Calculated properties

Formula & Case & Theory & Remark & Binding energy of the reactant to the surface (negative if bound) [eV] & Reaction energy with reactants and products at infinite separation [eV] & Energy of reaction with all products still adsorbed, relative to the isolated reactants [eV] & Desorption energy of the gaseous byproduct [eV] \\
\hline
low-cristobalite SiO$_2$(101) carrying 4.9 single (Q³) SiOH groups per 100 Å² & reaction O-SiHCl2* + H2 → O-SiH2Cl* + HCl (co-reactant's ligand exchange; following O-H* + SiHCl3 → O-SiHCl2* + HCl; the grafted Si is bonded to one O of the surface), 1.63 nm² cell & HSE06-D3(BJ)//r²SCAN+rVV10 with a ωB97M-V cluster correction & not checked against measurements & -0.07 & 1.00 & 0.81 & 0.19 \\